Calculated properties

compound & space group & case & functional & Bader charge of Bi [e] & magnetic moment of Bi [μB] & relaxation volume [Å³] & shortest Bi-Ta distance [Å] & shortest Bi-N distance [Å] \\
\hline
hexagonal tantalum(III) nitride (TaN) & P-62m, #189 & bismuth on the nitrogen site (Bi_N) & DFT-r2SCAN & -0.74 & 0 & 24.7 & 2.46 & 2.84 \\